Calculated properties

DFT-PBEsol predicts that BaCO3 in R32 has a volumetric mass density of 3.869 g/cc, a nearest-neighbor distance averaged over all atoms of 1.575 Å, an a of 5.375 Å, a unit-cell edge length c of 10.15 Å and a shortest Ba nearest-neighbor distance of 2.684 Å. Experiment gives BaCO3 (witherite, Pnma) a density of 4.3 g/cm³.